At the DFT-r2SCAN level, Mg on Ga's site next to O on As's site in zinc-blende GaAs (F-43m) (charge -2, Cs symmetry, local vibrational mode: the 3rd highest of 3) shows a fraction of the mode's kinetic energy localized on the defect's Mg atom of 0.44, a higher of the kinetic energy distribution (KED) fractions for the 2 gallium atoms 1.92 Å from the defect's oxygen of 0.18, a mode KE fraction on one Ga at 1.92 Å from defect O (lower of 2 values) of 0.18, a fraction of the mode's kinetic energy localized on the defect's O atom of 0.09 and an angle between ⟨100⟩ and the displacement of the defect Mg atom of 20 degrees.

According to rev-vdW-DF2, SiCl₄ on Ni(111) (remark: this method missed its lab check on binding energies) has a harmonic Gibbs free energy of adsorption at 10 Pa and 200 °C of 0.73 eV, a harmonic Gibbs free energy of adsorption at 10 Pa and 300 °C of 0.96 eV and a harmonic Gibbs free energy of adsorption at 10 Pa and 400 °C of 1.18 eV.

At the harmonic transition-state theory on optB88-vdW//rev-vdW-DF2 level, the reaction Ti(CH3)Cl3* → Ti(CH2)Cl3* + H* on Si-terminated C54-TiSi2(111) precovered with 17.6 Ti per nm² (1.36 nm² cell) (remark: the same calculation in rev-vdW-DF2 missed its lab check on clean surfaces' barriers; the program warned about an electronic state; may be too fast, as any rise to the separated fragments isn't counted) shows a log10 of the reactive sticking probability at 300 °C of 0.0.

At the r2SCAN+rVV10 level, wurtzite AlN co-doped with Zn (16.7% of cation sites) and Zr (16.7% of cation sites) ((0001) thin film, -2% epitaxial strain, one Al₃₂Zn₈Zr₈N₄₈ SQS supercell, lowest unconstrained path found for ferroelectric switching of 48 f.u.) shows a transition-state cell volume normalized per cation site of 22.51 Å³, a lattice parameter ratio c/a of the transition-state structure of 1.654 and a calculated band gap (at the transition state) of 1.99 eV.

At the rev-vdW-DF2 level, the band of the bend of NH bonded to Al and Hf (mixed with the Al-N stretch of NH2 bonded to Al; the higher in wavenumber of 2 such; one mode per cell) at the reacting site after the step N-H* + N-Hf(NH2)3* → (N)2Hf(NH2)2* + NH3 (earlier: HfCl4 binds at N-H and loses Cl as HCl, then NH3 replaces the grafted group's Cl with NH2, releasing HCl (three times)) on (NH₂ + H)/AlN(10-10) at full coverage (one NH₂ atop each surface Al, one H atop each surface N) (A_cell = 0.9 nm²) (remark: not checked against measurements; the product may have lower forms) shows an infrared intensity I⊥ (per cell, field perpendicular to the surface plane) of 12 km/mol.

According to r2SCAN on r2SCAN+rVV10 geometries, the reaction Al-O + HCl → Al-Cl + H-O of one molecule with one Al-O bond in amorphous-phase Al₂SiO₅ (local geometry of one bond selected for a low transition state: length 1.92 Å, Al–O–Al angles involving it 124° and 127°, 5 O nearest neighbours at the attacked Al, 3 Al at the leaving O) (remark: not checked against measurements; a learned potential made the glass; the search is unsure in glasses with a metal) has an energy of the unreacted molecule adjacent to the bond vs. the isolated molecule and guest-free glass of -0.33 eV.

At the DFT-r2SCAN level, an O atom (bonded to 2 In and 2 Zn; 2.91 Å from the defect) at interstitial H (charge +1; as a hydroxyl; nearest metals Zn at 2.2 Å, Zn at 2.4 Å, Zn at 2.6 Å, Zn at 2.7 Å and In at 2.8 Å) in amorphous ternary oxide containing indium and zinc in a mole ratio of 1 to 5 (remark: such values missed their lab check; a learned potential made the glass; the sign means little, as η is near 1) shows a ¹⁷O NMR quadrupolar coupling parameter C_Q of -1.63 MHz and an electric field gradient asymmetry parameter of 0.90.

According to HISS, H interstitial in 3:1:2 (In:Sn:Zn) amorphous In-Sn-Zn oxide (structure 3, 145 atoms per cell, EF = EC, μ = ½E(H₂)) (remark: a learned potential made the glass; the activation energy is too high, to judge by measurements on In-Ga-Zn oxides) has a ΔEf(min) + ΔEm(long-range) for charge state +1 of 0.14 eV.